Computed values

gaseous MoCpH⁻ (sextet, anion of: (cyclopentadienyl)hydridomolybdenum) was studied in ωB97X-D3(BJ), where its net atomic charge of molybdenum in the Hirshfeld scheme equals -0.16 e, its Hirshfeld fragment charge of Cp equals -0.56 e, its Hirshfeld net atomic charge of the lone H substituent at the central Mo equals -0.28 e, its Hirshfeld atomic spin population of molybdenum equals 4.52, its Hirshfeld spin density on the cyclopentadienyl ligand equals 0.43 and its Hirshfeld spin on the terminal H bound directly to the central Mo equals 0.06.
gaseous MoCl2(CO)3⁺ (doublet, cation of: tricarbonyldichloromolybdenum) was studied in ωB97X-D3(BJ), where its net atomic charge of molybdenum in the Hirshfeld scheme equals 0.57 e, its Hirshfeld charge per Cl atom equals -0.04 e, its minimum Hirshfeld charge on a single CO ligand equals 0.16 e, its highest q$_{Hirshfeld}$ among the carbonyl ligands equals 0.20 e, its Hirshfeld atomic spin population of molybdenum equals 0.72 and its spin population (Hirshfeld) of each chlorine atom equals 0.11.
gaseous MoCl(NH2)⁺ (quartet, cation of: amidochloromolybdenum) was studied in ωB97X-D3(BJ), where its net atomic charge of molybdenum in the Hirshfeld scheme equals 0.92 e, its net atomic charge of chlorine in the Hirshfeld scheme equals -0.05 e, its Hirshfeld group charge q(NH2) of the amido ligand equals 0.13 e, its Hirshfeld atomic spin population of molybdenum equals 2.89, its Hirshfeld atomic spin population of chlorine equals 0.14 and its Hirshfeld spin density on the amido ligand equals -0.03.
gaseous Mo(CO)2(N2)⁻ (doublet, anion of: dicarbonyl(dinitrogen)molybdenum) was studied in ωB97X-D3(BJ), where its net atomic charge of molybdenum in the Hirshfeld scheme equals -0.13 e, its Hirshfeld charge per carbonyl ligand equals -0.34 e, its Hirshfeld charge on the dinitrogen ligand equals -0.19 e, its Hirshfeld atomic spin population of molybdenum equals 0.95, its Hirshfeld spin per CO equals 0.02 and its Hirshfeld spin population on the dinitrogen ligand equals 0.02.